DFT results

We ran r2SCAN on CuSeS [Pmn21] and found that its resistivity times mean free path along worst axis is 17.4 ×10⁻¹⁶ Ω m².

We ran r2SCAN on LaFe2Ga3 [Cmcm] and found that its resistivity times mean free path along worst axis is 33.3 ×10⁻¹⁶ Ω m².

We ran r2SCAN on YMn8Fe4 [Cm] and found that its resistivity times mean free path along worst axis is 42.0 ×10⁻¹⁶ Ω m² and its spin polarisation of current is 12 %.

We ran r2SCAN on NiPtSi2 [P4mm] and found that its resistivity times mean free path along worst axis is 20.4 ×10⁻¹⁶ Ω m².

We ran r2SCAN on Zr2FeCu [P4/mmm] and found that its resistivity times mean free path along worst axis is 10.7 ×10⁻¹⁶ Ω m² and its spin polarisation of current is 32 %.

We ran r2SCAN on Ca2Cu3AgAs4 [P-4m2] and found that its resistivity times mean free path along worst axis is 57.7 ×10⁻¹⁶ Ω m².

We ran r2SCAN+rVV10 on BaPdAl [P4/nmm] and found that its resistivity times mean free path along worst axis is 73.7 ×10⁻¹⁶ Ω m².

We ran r2SCAN on Zr2AuAl2 [C2/m] and found that its resistivity times mean free path along worst axis is 28.3 ×10⁻¹⁶ Ω m².

We ran r2SCAN on Sr2HfPt4Ga3 [P-4m2] and found that its resistivity times mean free path along worst axis is 88.4 ×10⁻¹⁶ Ω m².

We ran r2SCAN on Y4Ag2GaAl [R-3m] and found that its resistivity times mean free path along worst axis is 22.3 ×10⁻¹⁶ Ω m².

When Sr3Pa2PuAs6 [C2/m] is calculated with r2SCAN+rVV10, the resistivity times mean free path along worst axis is 116 ×10⁻¹⁶ Ω m² and the spin polarisation of current is 65 %.

When La6Si2PBr3 [C2/m] is calculated with r2SCAN+rVV10, the resistivity times mean free path along worst axis is 43.5 ×10⁻¹⁶ Ω m².

We ran r2SCAN on Hf3Tc2In [P4/mmm] and found that its resistivity times mean free path along worst axis is 36.6 ×10⁻¹⁶ Ω m².

When Ba2NiSn6 [P-3m1] is calculated with r2SCAN, the resistivity times mean free path along worst axis is 28.2 ×10⁻¹⁶ Ω m².

We ran r2SCAN on YbHfRh2 [P4/mmm] and found that its resistivity times mean free path along worst axis is 16.3 ×10⁻¹⁶ Ω m² and its spin polarisation of current is 42 %.

When Cu5Ag3 [P4/mmm] is calculated with r2SCAN, the resistivity times mean free path along worst axis is 9.00 ×10⁻¹⁶ Ω m².

When Zr3Ni8Au [P3m1] is calculated with r2SCAN, the resistivity times mean free path along worst axis is 25.0 ×10⁻¹⁶ Ω m² and the spin polarisation of current is 17 %.

When Mg2CuGa2 [C2/m] is calculated with r2SCAN, the resistivity times mean free path along worst axis is 14.0 ×10⁻¹⁶ Ω m².

When Mg3Hf5 [Pmm2] is calculated with r2SCAN, the resistivity times mean free path along worst axis is 74.0 ×10⁻¹⁶ Ω m².

We ran r2SCAN on Mn2Pd4Au3 [C2/m] and found that its resistivity times mean free path along worst axis is 29.8 ×10⁻¹⁶ Ω m².

We ran r2SCAN on LaAl2Ge2 [I4/mmm] and found that its resistivity times mean free path along worst axis is 20.8 ×10⁻¹⁶ Ω m².

We ran r2SCAN on Zr2Cu2GeSiAs2 [P-4m2] and found that its resistivity times mean free path along worst axis is 69.7 ×10⁻¹⁶ Ω m².

We ran r2SCAN on SrScMg2 [P4/mmm] and found that its resistivity times mean free path along worst axis is 24.1 ×10⁻¹⁶ Ω m² and its spin polarisation of current is -16 %.

When Y3FeCo8 [R-3m] is calculated with r2SCAN, the resistivity times mean free path along worst axis is 18.3 ×10⁻¹⁶ Ω m² and the spin polarisation of current is 55 %.